With PBE, we obtain for Sc4InB2N7 [Cm] (+0.5% biaxial strain in the (001) plane) a directionally averaged hole effective mass (harmonic mean) of 0.627 m0, a strain energy of 0.369 meV per atom and a mean biaxial stress (tension positive) of 1.145 GPa.
Calculations on SbFeO3 [R3c] with PBE (remark: doubtful) yield a directionally averaged hole effective mass (harmonic mean) of 1.944 m0.
Calculations on orthorhombic Ge₂SiN₄ [#74] ((001) plane strained biaxially by -3%, remaining dimensions unchanged) with PBE yield a directionally averaged hole effective mass (harmonic mean) of 0.926 m0 and a mean biaxial stress (tension positive) of -19.20 GPa.
Calculations on monoclinic ordered Mg₀.₄Cd₀.₆S₀.₂Te₀.₈ [#8] (-0.8% axial strain in the [010] direction) with PBE yield a directionally averaged hole effective mass (harmonic mean) of 0.284 m0, a strain energy of 0.299 meV per atom and a uniaxial normal stress (compression negative) of -0.323 GPa.
With PBE, we obtain for NiSnNb2O8 [C2/m] (+1% biaxial strain in the (001) plane) (remark: doubtful) a directionally averaged hole effective mass (harmonic mean) of 7.274 m0.
Calculations on triclinic ordered Sn₀.₂₅Si₀.₅Ge₀.₂₅O₂ [#1] with PBEsol (remark: doubtful) yield a directionally averaged hole effective mass (harmonic mean) of 3.355 m0.
Calculations on orthorhombic SnWO₅ [#26] with PBE+U (remark: doubtful) yield a directionally averaged hole effective mass (harmonic mean) of 3.709 m0.
Calculations on tetragonal tungsten(VI) oxide [#129] with r2SCAN (remark: doubtful) yield a directionally averaged hole effective mass (harmonic mean) of 1.627 m0.
Calculations on K2CuSb [Cmcm] with PBE yield a directionally averaged hole effective mass (harmonic mean) of 1.305 m0.
Calculations on rhombohedral ZnSnS₂ [#160] with r2SCAN yield a directionally averaged hole effective mass (harmonic mean) of 0.663 m0.
With PBE, we obtain for tetragonal Ba₂SrTi₃O₉ [#99] (remark: doubtful) a directionally averaged hole effective mass (harmonic mean) of 1.276 m0.
Calculations on monoclinic ordered Hf₀.₅Ti₀.₅GeO₄ [#6] (+2.4% [010] uniaxial strain, lateral dimensions fixed) with PBE (remark: doubtful) yield a directionally averaged hole effective mass (harmonic mean) of 3.514 m0.
With r2SCAN+D3(BJ)-ATM, we obtain for rhombohedral InSc₃O₆ [#148] (remark: doubtful) a directionally averaged hole effective mass (harmonic mean) of 1.677 m0.
With PBEsol, we obtain for orthorhombic ordered Ba₀.₅Sr₀.₅HfO₃ [#25] ((100) in-plane biaxial strain of +1%) (remark: doubtful) a directionally averaged hole effective mass (harmonic mean) of 1.179 m0.
With PBE, we obtain for orthorhombic BiInS₂Te [#44] (at p = 1 GPa) (remark: doubtful) a directionally averaged hole effective mass (harmonic mean) of 2.360 m0.
With mBJ, we obtain for orthorhombic Pb₃ZrTi₂O₉ [#65] (remark: doubtful) a directionally averaged hole effective mass (harmonic mean) of 0.611 m0.
Experimentally, unstrained Se (trigonal, P3121) has a hole mass of 1.4 m_e (density-of-states). With r2SCAN+D3(BJ), we obtain for gray selenium (Se) ([11̄00]–[0001] shear strain: +4.5%) (remark: doubtful: it relaxed to a cell whose proportions differ from the given one's by over 8%) a directionally averaged hole effective mass (harmonic mean) of 0.347 m0, a strain energy of 3.575 meV per atom and a τ of 0.911 GPa.
Calculations on ZrTiO4 [P-4m2] with LDA (remark: doubtful) yield a directionally averaged hole effective mass (harmonic mean) of 1.477 m0.
With WC, we obtain for an atomically thin sheet of germanium monosulfide (biaxially strained in plane by +2.4%) a directionally averaged hole effective mass (harmonic mean) of 0.280 m0.
Calculations on trigonal ordered Al₀.₅Ga₀.₅P [#156] with r2SCAN+D3(BJ) yield a directionally averaged hole effective mass (harmonic mean) of 0.333 m0.
With LDA, we obtain for tetragonal trisodium vanadate [#121] (remark: doubtful) a directionally averaged hole effective mass (harmonic mean) of 6.088 m0.
Calculations on tetragonal ordered Ca₀.₅Sr₀.₅ZrO₃ [#123] (at p = 3 GPa) with BLYP (remark: doubtful) yield a directionally averaged hole effective mass (harmonic mean) of 1.268 m0.
Calculations on monoclinic ordered Sc₀.₁₂₅Al₀.₈₇₅N [#8] with PBEsol yield a directionally averaged hole effective mass (harmonic mean) of 3.972 m0.
Calculations on cubic cesium thallium trichloride [#225] with LDA yield a directionally averaged hole effective mass (harmonic mean) of 0.582 m0.
Calculations on monoclinic ordered In₀.₇₅Al₀.₂₅N [#8] ((001) in-plane biaxial strain of -0.75%) with PBEsol yield a directionally averaged hole effective mass (harmonic mean) of 0.186 m0, a strain energy of 1.201 meV per atom and a mean biaxial stress (tension positive) of -1.779 GPa.
Calculations on monoclinic Cd₄ZnHgTe₆ [#6] (+1.5% axial strain in the [010] direction) with r2SCAN+D3(BJ) yield a directionally averaged hole effective mass (harmonic mean) of 0.188 m0.
With r2SCAN+D4, we obtain for rhombohedral CdInAlO₄ [#160] (+2% axial strain in the [112̄0] direction) (remark: doubtful: the differences between the cells may be largely numerical noise or rounding) a directionally averaged hole effective mass (harmonic mean) of 2.815 m0.
Calculations on Li2PtF6 [P42/mnm] (+3% biaxial strain in the (001) plane) with PW91 (remark: doubtful) yield a directionally averaged hole effective mass (harmonic mean) of 8.205 m0.
Calculations on NaBiO3 [R3c] with r2SCAN (remark: doubtful) yield a directionally averaged hole effective mass (harmonic mean) of 6.331 m0.
With PBEsol, we obtain for Cd4SSe2Te [Pm] (+1% biaxial strain in the (001) plane) (remark: doubtful: the gap is so narrow that the bands may be inverted) a directionally averaged hole effective mass (harmonic mean) of 0.129 m0.
With LDA, we obtain for orthorhombic ordered Ba₀.₅Ca₀.₅ZrO₃ [#38] a directionally averaged hole effective mass (harmonic mean) of 1.820 m0.
Calculations on monoclinic In₂GaAlS₅O [#8] with mBJ (remark: doubtful) yield a directionally averaged hole effective mass (harmonic mean) of 1.398 m0.